First-principles data

Compound & Space group & System & Functional & Remark & Result \\
\hline
Pd2B & Pnnm & Cu substituting for Pd, 1 in 16 & r2SCAN & - & electronic density of states near the Fermi level (within about 0.4 eV) 0.252 states/eV per atom \\
PdGeSe4 & P-1 & Sb substituting for Ge, 1 in 6 & HSE06+D3(BJ) & - & electronic density of states near the Fermi level (within about 0.4 eV) 0.209 states/eV per atom \\
InAu & P6$_3$/mmc & Pb dopant on an In site, 1 in every 16 substituted & r2SCAN & - & electronic density of states near the Fermi level (within about 0.4 eV) 0.367 states/eV per atom \\
Al$_6$Cu$_3$Sr$_2$ & P31m & neutral Al antisite on the Cu site, supercell of 33 atoms & BEEF-vdW & - & electronic density of states near the Fermi level (within about 0.4 eV) 0.436 states/eV per atom \\
InAuNi$_2$ & P4/mmm & - & AM05 & doubtful: the average over energy may be far from the value at the Fermi level itself, and can even change the other way & electronic density of states near the Fermi level (within about 0.4 eV) 0.588 states/eV per atom \\
GaAlPdLaGe & C2 & - & mBEEF & - & electronic density of states near the Fermi level (within about 0.4 eV) 0.262 states/eV per atom \\
Pt$_2$SnHfSe$_8$ & C2/m & neutral Hf antisite on the Pt site, supercell of 24 atoms & r2SCAN & - & electronic density of states near the Fermi level (within about 0.4 eV) 0.175 states/eV per atom \\
Ru$_6$V$_5$Si & Cmmm & neutral vanadium vacancy defect (next to 8 Ru and 6 V), supercell of 36 atoms & OFR2 & - & electronic density of states near the Fermi level (within about 0.4 eV) 0.918 states/eV per atom \\
Ti$_4$H$_3$F$_5$ & P$\bar{4}$3m & - & PBEsol & - & electronic density of states near the Fermi level (within about 0.4 eV) 0.675 states/eV per atom \\
Co5Pd3 & I4/mmm & - & r2SCAN & - & electronic density of states near the Fermi level (within about 0.4 eV) 0.861 states/eV per atom; electron spin polarization in an energy window around E$_F$ -69.87 %; maximum spin magnetic moment on a single atom 2.099 μ_B \\
Zn$_2$Ag$_8$Sc & C2/m & - & HSE06 & - & electronic density of states near the Fermi level (within about 0.4 eV) 0.245 states/eV per atom \\
CoLaSb$_2$ & P4/nmm & neutral La vacancy defect, supercell of 32 atoms & r2SCAN & - & electronic density of states near the Fermi level (within about 0.4 eV) 0.527 states/eV per atom; electron spin polarization in an energy window around E$_F$ -18.25 %; maximum spin magnetic moment on a single atom 1.605 μ_B \\
La4SbSe2S & Imma & - & PBEsol & - & electronic density of states near the Fermi level (within about 0.4 eV) 0.514 states/eV per atom; G$_H$ 37.32 GPa; VRH-averaged elastic modulus E 95.71 GPa; isotropic Poisson ratio (VRH) 0.282; v$_L$ (polycrystal) 4.389 km s⁻¹; aggregate shear-wave velocity V$_S$ 2.418 km s⁻¹ \\
Al$_5$Cu$_3$Ir$_2$ & C2/m & neutral Al antisite on the Ir site, supercell of 30 atoms & v2-sregTM & - & electronic density of states near the Fermi level (within about 0.4 eV) 0.276 states/eV per atom \\
Co$_6$MnTi$_2$As$_6$ & R$\bar{3}$ & - & PBEsol & - & electronic density of states near the Fermi level (within about 0.4 eV) 0.799 states/eV per atom; electron spin polarization in an energy window around E$_F$ -3.11 %; maximum spin magnetic moment on a single atom 3.207 μ_B; E$_{mix}$ (ref. TiCo$_2$As$_2$ and MnCo$_2$As$_2$, both P$\bar{3}$m1) 7.288 meV atom⁻¹ \\
ordered TiTaGe$_{1.5}$Si$_{2.5}$ & C2 & neutral Si vacancy defect (next to 1 Ge, 4 Si, 3 Ta and 2 Ti), supercell of 24 atoms & r2SCAN+SOC & - & electronic density of states near the Fermi level (within about 0.4 eV) 0.382 states/eV per atom \\
Ga$_2$TaTi$_3$N$_2$ & P3m1 & W dopant on a Ti site (site 2 of 3), 1 in every 12 substituted & optB88-vdW & - & electronic density of states near the Fermi level (within about 0.4 eV) 0.470 states/eV per atom \\
ZrPtAl & P-62m & - & HISS+SOC & doubtful: the cells may differ in a second way, such as a distortion that only some of them made, so their differences needn't come from the stated change & electronic density of states near the Fermi level (within about 0.4 eV) 0.461 states/eV per atom \\
Ag$_2$Au$_3$Sr & P6/mmm & Li dopant on an Au site, 1 in every 18 substituted & BEEF-vdW & - & electronic density of states near the Fermi level (within about 0.4 eV) 0.375 states/eV per atom \\
Pd$_{13}$Pt$_3$ & Amm2 & Zn dopant on a Pd site (site 2 of 7), 1 in every 26 substituted & PBEsol & - & electronic density of states near the Fermi level (within about 0.4 eV) 1.527 states/eV per atom \\
ordered Hf$_{0.2}$Zr$_{0.8}$N & I4/mmm & Nb dopant on a Zr site (site 2 of 2), Nb doping level: 12.5% & LAK & - & electronic density of states near the Fermi level (within about 0.4 eV) 0.335 states/eV per atom \\
Zn$_2$Ni$_2$Ca$_3$Sb$_4$ & P$\bar{3}$m1 & - & PBEsol & - & electronic density of states near the Fermi level (within about 0.4 eV) 0.539 states/eV per atom \\
Co2NiCuAl4 & Amm2 & neutral Cu-on-Ni antisite, 32-atom cell & HISS & - & electronic density of states near the Fermi level (within about 0.4 eV) 0.253 states/eV per atom \\
Mg5CuZn4 & P4/mmm & neutral Mg-on-Zn antisite (14-fold site), 40-atom cell & HSE06 & - & electronic density of states near the Fermi level (within about 0.4 eV) 0.238 states/eV per atom \\
In$_2$Y$_6$C & Fm$\bar{3}$m & P dopant on a C site, 1 in every 4 substituted & LDA & - & electronic density of states near the Fermi level (within about 0.4 eV) 0.705 states/eV per atom \\
Zn$_5$Sr & P6/mmm & - & PBEsol & - & electronic density of states near the Fermi level (within about 0.4 eV) 0.376 states/eV per atom \\
Ga$_5$N$_3$Se$_3$ & Pmm2 & - & r2SCAN & - & electronic density of states near the Fermi level (within about 0.4 eV) 0.059 states/eV per atom \\
TiPtTe4 & P-3m1 & Sb substituting for Pt, 1 in 4 & BEEF-vdW & - & electronic density of states near the Fermi level (within about 0.4 eV) 0.534 states/eV per atom \\
TaHfN & P4/nmm & - & PBEsol & - & electronic density of states near the Fermi level (within about 0.4 eV) 0.441 states/eV per atom \\
Mg14InSn & P4/mmm & Cd substituting for Mg (site 2 of 5), 1 in 28 & GAM & - & electronic density of states near the Fermi level (within about 0.4 eV) 0.406 states/eV per atom \\
Mo$_2$WTaSe$_8$ & Imm2 & - & r2SCAN+D3(BJ) & - & electronic density of states near the Fermi level (within about 0.4 eV) 0.249 states/eV per atom \\
MnHf$_4$ & I4/m & neutral Hf antisite on the Mn site, supercell of 25 atoms & HSE06 & - & electronic density of states near the Fermi level (within about 0.4 eV) 0.676 states/eV per atom \\